DFT results

α-Al2O3, complex of Al-site Ga and interstitial O, most stable configuration of each charge state
functional: DD-r2SCAN
remark: the supercell may bias an open shell's anisotropy; not checked against measurements
lowest principal elastic dipole moment at charge +1 and EF = Ev (positive sign: defect expands the lattice): 14.7 eV
middle principal elastic dipole moment at charge +1, Fermi level at VBM (sign convention: positive expands the crystal): 17.5 eV
maximum eigenvalue of the elastic dipole tensor Pij for q = +1 and EF = E_VBM (positive = expansive): 30.3 eV

4H-SiC (space group P63mc), complex of C-site S and a Si vacancy, most stable configuration of each charge state
functional: HSE06
remark: not checked against measurements
lowest principal elastic dipole moment at charge -1 and EF = Ev (positive sign: defect expands the lattice): 6.4 eV
middle principal elastic dipole moment at charge -1, Fermi level at VBM (sign convention: positive expands the crystal): 10.1 eV
maximum eigenvalue of the elastic dipole tensor Pij for q = -1 and EF = E_VBM (positive = expansive): 17.6 eV

MgO (space group Fm-3m), interstitial Zn, in the lowest form on its migration path
functional: PBEsol
remark: not checked against measurements
minimum principal component of the elastic dipole tensor for q = 0 (positive = expansive): 25.8 eV
middle principal value of the elastic dipole tensor Pij at q = 0 (positive = expands the crystal): 25.8 eV
P1 in the 0 charge state (elastic dipole principal values ordered P1 ≥ P2 ≥ P3, positive for dilatation of the crystal): 39.0 eV

c-In2O3, complex of O-site N and In-site Sn, most stable configuration of each charge state
functional: DD-r2SCAN
remark: the pair may not be bound; not checked against measurements
lowest principal elastic dipole moment at charge +2 and EF = Ev (positive sign: defect expands the lattice): -5.4 eV
middle principal elastic dipole moment at charge +2, Fermi level at VBM (sign convention: positive expands the crystal): 1.6 eV
maximum eigenvalue of the elastic dipole tensor Pij for q = +2 and EF = E_VBM (positive = expansive): 8.4 eV

baddeleyite-type HfO2, complex of Hf-site Nb and an O vacancy, most stable configuration of each charge state
functional: DD-r2SCAN
remark: not checked against measurements
lowest principal elastic dipole moment at charge +1 and EF = Ev (positive sign: defect expands the lattice): -8.3 eV
middle principal elastic dipole moment at charge +1, Fermi level at VBM (sign convention: positive expands the crystal): -5.7 eV
maximum eigenvalue of the elastic dipole tensor Pij for q = +1 and EF = E_VBM (positive = expansive): -2.0 eV

cubic Sc2O3 (space group Ia-3), interstitial In atom, in the lowest-lying minimum on its diffusion path
functional: HSE06
remark: a rival form or path lies close; not checked against measurements
lowest principal elastic dipole moment at charge +1 and EF = Ev (positive sign: defect expands the lattice): 19.9 eV
middle principal elastic dipole moment at charge +1, Fermi level at VBM (sign convention: positive expands the crystal): 19.9 eV
maximum eigenvalue of the elastic dipole tensor Pij for q = +1 and EF = E_VBM (positive = expansive): 22.9 eV

rhombohedral LaAlO3 (space group R-3c), Ca on La's site next to Hf on Al's site, in its lowest form at each charge
functional: HSEsol
remark: rough, as the host's stress is far from linear; the supercell may bias an open shell's anisotropy; not checked against measurements
lowest principal elastic dipole moment at charge +1 and EF = Ev (positive sign: defect expands the lattice): 13.4 eV
middle principal elastic dipole moment at charge +1, Fermi level at VBM (sign convention: positive expands the crystal): 17.9 eV
maximum eigenvalue of the elastic dipole tensor Pij for q = +1 and EF = E_VBM (positive = expansive): 22.8 eV

wurtzite GaN (space group P63mc), complex of Ga-site Mn and N-site P, most stable configuration of each charge state
functional: HSE06
remark: not checked against measurements
lowest principal elastic dipole moment at charge +2 and EF = Ev (positive sign: defect expands the lattice): 11.4 eV
middle principal elastic dipole moment at charge +2, Fermi level at VBM (sign convention: positive expands the crystal): 18.1 eV
maximum eigenvalue of the elastic dipole tensor Pij for q = +2 and EF = E_VBM (positive = expansive): 18.1 eV

wurtzite ZnO (space group P63mc), S on O's site next to a vacancy of Zn, in its lowest form at each charge
functional: DD-r2SCAN
remark: not checked against measurements
lowest principal elastic dipole moment at charge +1 and EF = Ev (positive sign: defect expands the lattice): 4.1 eV
middle principal elastic dipole moment at charge +1, Fermi level at VBM (sign convention: positive expands the crystal): 7.1 eV
maximum eigenvalue of the elastic dipole tensor Pij for q = +1 and EF = E_VBM (positive = expansive): 11.6 eV

diamond cubic Si (space group Fd-3m), complex of a substitutional Ga atom and a substitutional S atom, most stable configuration of each charge state
functional: DD-r2SCAN
minimum principal component of the elastic dipole tensor for q = 0 (positive = expansive): -1.3 eV
middle principal value of the elastic dipole tensor Pij at q = 0 (positive = expands the crystal): 2.3 eV
P1 in the 0 charge state (elastic dipole principal values ordered P1 ≥ P2 ≥ P3, positive for dilatation of the crystal): 2.3 eV

HfZrO4 (space group Pc), complex of Hf-site Si and Hf-site W, ordered phase of the alloy, minimum-energy defect configuration at each q
functional: HSE06
remark: not checked against measurements
lowest principal elastic dipole moment at charge +2 and EF = Ev (positive sign: defect expands the lattice): -20.0 eV
middle principal elastic dipole moment at charge +2, Fermi level at VBM (sign convention: positive expands the crystal): -7.4 eV
maximum eigenvalue of the elastic dipole tensor Pij for q = +2 and EF = E_VBM (positive = expansive): 7.5 eV

zinc-blende GaAs (space group F-43m), interstitial Ta atom, most stable configuration of each charge state
functional: DD-r2SCAN
lowest principal elastic dipole moment at charge +1 and EF = Ev (positive sign: defect expands the lattice): 5.0 eV
middle principal elastic dipole moment at charge +1, Fermi level at VBM (sign convention: positive expands the crystal): 7.7 eV
maximum eigenvalue of the elastic dipole tensor Pij for q = +1 and EF = E_VBM (positive = expansive): 7.7 eV

quartz (SiO2) (space group P3221), complex of O-site F and O-site S, most stable configuration of each charge state
functional: r²SCAN
remark: not checked against measurements
lowest principal elastic dipole moment at charge -1 and EF = Ev (positive sign: defect expands the lattice): -3.4 eV
middle principal elastic dipole moment at charge -1, Fermi level at VBM (sign convention: positive expands the crystal): 5.0 eV
maximum eigenvalue of the elastic dipole tensor Pij for q = -1 and EF = E_VBM (positive = expansive): 12.1 eV

ZrSiO4 (space group I41/amd), P on Si's site next to a vacancy of O, in its lowest form at each charge
functional: HSE06
remark: not checked against measurements
lowest principal elastic dipole moment at charge +1 and EF = Ev (positive sign: defect expands the lattice): -9.6 eV
middle principal elastic dipole moment at charge +1, Fermi level at VBM (sign convention: positive expands the crystal): -5.4 eV
maximum eigenvalue of the elastic dipole tensor Pij for q = +1 and EF = E_VBM (positive = expansive): -3.0 eV

argutite (GeO2), Ge-site Sb, most stable configuration of each charge state
functional: r²SCAN
remark: not checked against measurements
lowest principal elastic dipole moment at charge +1 and EF = Ev (positive sign: defect expands the lattice): 8.5 eV
middle principal elastic dipole moment at charge +1, Fermi level at VBM (sign convention: positive expands the crystal): 10.1 eV
maximum eigenvalue of the elastic dipole tensor Pij for q = +1 and EF = E_VBM (positive = expansive): 14.0 eV

beta-Si3N4, complex of N-site C and N-site C, most stable configuration of each charge state
functional: DD-r2SCAN
remark: not checked against measurements
minimum principal component of the elastic dipole tensor for q = 0 (positive = expansive): -9.3 eV
middle principal value of the elastic dipole tensor Pij at q = 0 (positive = expands the crystal): 14.2 eV
P1 in the 0 charge state (elastic dipole principal values ordered P1 ≥ P2 ≥ P3, positive for dilatation of the crystal): 14.2 eV